Computed values

rev-vdW-DF2 predicts that the reaction Al(iPr-amd)Cl* → Al(iPr-amd)* + Cl* on Al/Cu-terminated θ-CuAl2(101) (iPr-amd: N,N'-diisopropylacetamidinate) (remark: this method puts whole depositions too far uphill) has a ΔrE for separately adsorbed species of 0.28 eV. r2SCAN+rVV10 gives the etch step HBr(g) → Br (held as an anion, near the surface but with no covalent bond to it) + H (on 1 O) (HBr splitting its H-Br bond, starting over Ta and O) on noncrystalline Ta2O5 surface with 4.7 OH per 100 Å² (supercell cross-section 1.27 nm²) (remark: one patch of a glass that a learned potential made; the surface is metastable, as it has a lower form) a calculated electronic gap of the starting thin slab model, counting surface states of 3.73 eV and a calculated HOMO–LUMO gap of the thin slab with the reaction products adsorbed, including surface states of 3.17 eV. DD-r2SCAN gives the H_i–N_O pair in beta-Ga2O3 (at the O site with 3 Ga neighbors (average distance 1.91 Å), spin moment 1 μB in the +3 charge state and 0 μB in the +2 charge state, with the +2 charge state in a metastable structure) (remark: the pair isn't bound at some charges; such values missed their lab check) a Franck–Condon shift dFC in charge state +3, from the geometry of charge state +2 of 1.94 eV, a Huang–Rhys factor on the q = +3 potential energy surface, starting from the q = +2 structure of 58, a 1D effective phonon energy ħΩ, charge +3, +3/+2 CCD of 30 meV, a Franck–Condon shift dFC in charge state +2, from the geometry of charge state +3 of 1.56 eV, a Huang–Rhys factor on the q = +2 potential energy surface, starting from the q = +3 structure of 52 and a 1D effective phonon energy ħΩ, charge +2, +3/+2 CCD of 26 meV. GGA-PBEsol gives diffusion of the pair of substitutional C and a vacancy on N sites in bulk WC-type TaN (remark: not checked against measurements) an E_mig of 4.08 eV. RPBE on r2SCAN+rVV10 geometries predicts that the W/o-Hf0.5Zr0.5O2/W stack in short circuit ((001)-oriented Pca2_1 film, (110)-oriented metal) (8 cation planes thick, ordered alloy, bcc W strained to fit the film, abrupt single-domain model, polarization counted from cubic fluorite, with V in place of all the outermost cations and 1/2 O added for each outermost cation at its top interface, at the top electrode) (remark: the same calculation in r2SCAN+rVV10 missed its lab check; sensitive to spin; includes any change in the interface's bonding) has a Φn(P away from electrode) − Φn(P toward electrode) of -0.46 eV. transition-state theory on r2SCAN+rVV10 predicts that Ar (one atom) on suspended Stone-Wales-defective graphene (remark: not checked against measurements; bonds of the sheet break open; rough, by a factor of ten or more; no tunnelling) has a log₁₀ of the per-pore translocation rate in s⁻¹ from gas at 25 °C and 1 bar of -235.4, a log10 of the permeation rate prefactor (s⁻¹ per pore, from the gas phase at 1 bar, 25 °C) of 5.0, a log₁₀ of the per-pore translocation rate in s⁻¹ from gas at 400 °C and 1 bar of -101.1 and a log10 of the permeation rate prefactor (s⁻¹ per pore, from the gas phase at 1 bar, 400 °C) of 5.3. rev-vdW-DF2 predicts that the reaction CN* → C* + N* on Si/Ti-terminated Ti5Si3(0001) (remark: not checked against measurements; the program warned about an electronic state; an adsorbed atom has sunk below the surface) has a ΔrE for separately adsorbed species of -5.17 eV. PBEsol on r2SCAN geometries predicts that an Ir atom inserted into amorphous La2Hf2O7 (charge -1, Fermi level at the gap centre, ⟨lowest-energy site⟩ averaged over the simulation cells) (remark: not checked against measurements; a learned potential made the glass) has a solution energy with respect to elemental bulk Ir of 3.16 eV and a dissolution energy with respect to a free Ir atom of -5.21 eV.